Compound; Case; Method; Remark; Core-level Pt 4f7/2 binding-energy shift (relative to Pt bonded to 8 C in gaseous Pt(MeCp)Me3, after adding the adsorbate-free surface's work function) [eV]
pristine Rh(111); Pt atom (bonded to 4 C, and to 3 Rh of the surface) of intact adsorbed Pt(MeCp)Me3, at a coverage of 1.01/nm²; PBEsol ΔSCF on r2SCAN+rVV10 geometries; "not checked against measurements; partly dissociated, with a bond stretched by over 18%; less sure for a transition metal in a compound"; -1.17